Ag₂MnSnS₄ (I4̄)
functional: PET-OMat-S (machine-learned potential)
volume per atom: 23.9 A^3/atom

Ti₅ZnGa₂ (I4/mmm)
functional: SevenNet-0 (machine-learned potential)
volume per atom: 16.1 A^3/atom